crystal & symmetry & case & functional & remark & γ$_{surf}$ [J m-2] \\
\hline
hafnium palladium silicide HfPdSi & Pnma & (001) facet, 7.5 Å slab & DFT (r2SCAN) & - & 2.51 \\
Ta$_{4}$Cr intermetallic & I4/m & (100) facet, 10.8 Å slab & SCAN+rVV10 & doubtful: it includes the strain energy of another functional's geometry & 3.17 \\
Pd$_{2}$Ni intermetallic & Immm & (110) facet, 10.8 Å slab & r²SCAN+rVV10 & doubtful: it includes the strain energy of another functional's geometry & 1.81 \\
imiterite (Ag$_{2}$HgS$_{2}$) & - & (010) facet, 11.8 Å slab & HSEsol & doubtful: it includes the strain energy of another functional's geometry & 0.48 \\
Sc2NiAl4Ge2 & I4/mmm & (101) surface, 7.8 Å film & DFT-LDA & doubtful: it includes the strain energy of another functional's geometry & 1.59 \\
rock salt lead polonide (110) surface & - & 13.9 Å slab & DFT (PBEsol) & - & 0.31 \\
ordered In$_{0.2}$Ga$_{0.8}$As$_{0.2}$Sb$_{0.8}$ (010) surface & Cm & 4.3 Å slab & DFT (r2SCAN) & - & 0.42 \\
indium gallium nitride InGa$_{5}$N$_{6}$ & C2 & (100) facet, 4.9 Å slab & DFT (r2SCAN) & - & 1.97 \\
MgHgO2 & C2/c & (001) surface, 8.0 Å film & DFT (r2SCAN) & - & 0.42 \\
ordered MoP$_{1.5}$As$_{0.5}$ (010) surface & Cm & 9.4 Å slab & DFT (r2SCAN) & - & 2.32 \\
Pd$_{6}$AgZn$_{2}$ intermetallic & Fmmm & (010) facet, 10.9 Å slab & DFT-LDA & doubtful: it includes the strain energy of another functional's geometry & 2.03 \\
ordered K$_{2.5}$Li$_{0.5}$Sb (11-20) surface & R-3m & 11.9 Å slab & hybrid DFT (HSE06) & doubtful: it includes the strain energy of another functional's geometry & 0.26 \\